DFT results

Calculations on CO2 (Pnma, orthorhombic) (external pressure of 2 GPa) with M06-2X yield a calculated minimum direct band gap of 11.24 eV.
With GLLB-SC, we obtain for the sodium yttrium osmium hydride NaYOsH6 (F-43m, cubic) a calculated minimum direct band gap of 4.960 eV.
With PBE0, we obtain for Al4PAs3 (P-4m2) (+3% biaxial strain in the (001) plane) a calculated minimum direct band gap of 2.599 eV.
With DD-RSH-CAM, we obtain for Zr2TaNb5S12 (P1) a calculated minimum direct band gap of 0.981 eV.
Calculations on ZrGeO4 (I-4m2, tetragonal) with DD-RSH-CAM yield a calculated minimum direct band gap of 6.725 eV.
With B3LYP, we obtain for Al2BP2As (P3m1, trigonal) a calculated minimum direct band gap of 2.624 eV.
Calculations on zinc-blende InP (F-43m, cubic) with rMGGAC yield a calculated minimum direct band gap of 1.989 eV. As measured, it has a band gap of 1.35 eV (cubic (-43m)).
Calculations on the lithium barium tin oxide Li2BaSnO4 (I-42m, tetragonal) with DD-RSH-CAM yield a calculated minimum direct band gap of 6.165 eV.
Calculations on Cu2HgSnTe4 (I-42m) (+0.75% biaxial strain in the (001) plane) with DFT-HSE06 yield a calculated minimum direct band gap of 0.422 eV, a strain energy per atom of 0.599 meV atom⁻¹ and a half-trace of the in-plane stress tensor (compression negative) of 0.454 GPa.
Calculations on ordered Mg0.4Cd0.6Se0.2Te0.8 (R3m, rhombohedral) with DFT-PBEsol yield a calculated minimum direct band gap of 0.587 eV.
With DD-RSH-CAM, we obtain for the cesium cadmium tin telluride Cs2Cd2SnTe4 (C2/m, monoclinic) a calculated minimum direct band gap of 2.152 eV.
Calculations on intermetallic SrMg5Bi4 (P-3m1, trigonal) with TPSS yield a calculated minimum direct band gap of 0.272 eV.
Calculations on stibnite (Sb2S3) (+1% strain applied along the [001] axis) with PBEsol0 yield a calculated minimum direct band gap of 2.719 eV. In the lab, unstrained Sb2S3 (Pnma) shows a smallest direct gap of 1.72 eV (single crystal, optical absorption).
Calculations on the beryllium zinc telluride BeZnTe2 (R3m, rhombohedral) ((0001) biaxial strain, ε = +2.4%) with DFT-PBEsol yield a calculated minimum direct band gap of 1.832 eV.
With r²SCAN+rVV10+SOC, we obtain for the magnesium scandium telluride MgSc2Te4 (R-3m, rhombohedral) a calculated minimum direct band gap of 1.508 eV.
Calculations on SrAgTeCl (P4/nmm) with DFT-PBEsol yield a calculated minimum direct band gap of 1.500 eV.
Calculations on HgTe (F-43m) (+1.5% biaxial strain in the (110) plane) with r²SCAN+D3(BJ)+SOC (remark: doubtful: the gap is so narrow that the bands may be crossed or inverted) yield a calculated minimum direct band gap of 0.044 eV. In experiments on unstrained HgTe (F-43m), the band gap is 0.0 eV (300 K).
Calculations on Ti2ZrNi4Sb4 (I-42m) (+3% shear strain between [100] and [001]) with DD-r²SCANH+SOC yield a calculated minimum direct band gap of 1.291 eV.
Calculations on InAl2P2As (Cm, monoclinic) with B1WC yield a calculated minimum direct band gap of 2.455 eV.
Calculations on Rb4HCl2Br (P2/m, monoclinic) (+0.5% strain applied along the [100] axis) with DFT-PBEsol yield a calculated minimum direct band gap of 3.658 eV.
Calculations on Zn2InPN4 (I-4, tetragonal) (fixed Zn2GaPN4 cell) with DFT-HSE06 yield a calculated minimum direct band gap of 3.789 eV.
Calculations on the scandium yttrium nitride ScYN2 (P-3m1, trigonal) with DFT-HSE06 yield a calculated minimum direct band gap of 1.657 eV.
With GW (G0W0 from r²SCAN), we obtain for MgGa2SiN4 (I-42m, tetragonal) (external pressure of 3 GPa) a calculated minimum direct band gap of 4.925 eV.
Calculations on KNa2Au3SbP (R3m, rhombohedral) with DFT-HSE06 yield a calculated minimum direct band gap of 1.034 eV.
With HISS, we obtain for intermetallic TaRuCoZn (F-43m, cubic) (remark: doubtful) a calculated minimum direct band gap of 0.554 eV.
Calculations on Na2SnTeO6 (R3, rhombohedral) with r²SCAN+D3(BJ) yield a calculated minimum direct band gap of 3.461 eV.
Calculations on ordered SnS1.75Se0.25 (R3m, rhombohedral) (external pressure of 4.5 GPa) with MGGAC yield a calculated minimum direct band gap of 1.723 eV.
Calculations on ordered CsNa0.5Li0.5Te (P-4m2, tetragonal) with WC yield a calculated minimum direct band gap of 2.310 eV.
With rev-vdW-DF2, we obtain for ordered Cs0.25K0.25Rb0.5LiTe (I4mm, tetragonal) ((001) biaxial strain, ε = -0.75%) a calculated minimum direct band gap of 2.191 eV.
Calculations on Ga2Al3P5 (R3m) (at 4 GPa) with DFT-HSE06 yield a calculated minimum direct band gap of 3.067 eV.
With DFT-HSE06, we obtain for In6GaAs3Sb4 (Cm) (at 4 GPa) a calculated minimum direct band gap of 0.478 eV.
Calculations on B6P2AsSb3 (P3m1, trigonal) with HISS yield a calculated minimum direct band gap of 1.590 eV.